DFT results

transition-state theory with Eckart tunneling on ωB97M-V//ωB97X-D3(BJ) run on protolytic ligand substitution of TaI5(g) with (CH3)3CNH2(g) that produces Ta((CH3)3CNH)I4(g) and releases HI(g) (remark: this method missed its lab check on rates) finished: log₁₀ of the rate coefficient in cm³ molecule⁻¹ s⁻¹ at 100 °C in the high-pressure limit = -20.9, log₁₀ of the rate coefficient in cm³ molecule⁻¹ s⁻¹ at 200 °C in the high-pressure limit = -19.8, log₁₀ of the rate coefficient in cm³ molecule⁻¹ s⁻¹ at 300 °C in the high-pressure limit = -19.1, log₁₀ of the rate coefficient in cm³ molecule⁻¹ s⁻¹ at 400 °C in the high-pressure limit = -18.5
transition-state theory with Eckart tunneling on r2SCAN-D4//ωB97X-D3(BJ) run on gas-phase reaction Ru(acac)2(CO) + C6H5OH → RuH(OC6H5)(acac)2(CO), second reactant: a molecular model of a phenolic hydroxyl; surface modeled: an oxidised carbon mask, or a resist; acac: acetylacetonate (remark: not checked against measurements; in ωB97M-V at 300 °C it's limited by the product's own Gibbs energy, so only an upper bound; a species has a lower, rearranged form; needs a change of spin, so may be far slower; a path in another spin may be far faster; the path may end in a higher isomer of the product; a species is a high-lying triplet, not what would really form) finished: log10 k (k in cm³ molecule⁻¹ s⁻¹, 100 °C, singlet path, high-pressure limit) = -35.1, log10 k (k in cm³ molecule⁻¹ s⁻¹, 200 °C, singlet path, high-pressure limit) = -30.6, log10 k (k in cm³ molecule⁻¹ s⁻¹, 300 °C, singlet path, high-pressure limit) = -27.7, log10 k (k in cm³ molecule⁻¹ s⁻¹, 400 °C, singlet path, high-pressure limit) = -25.6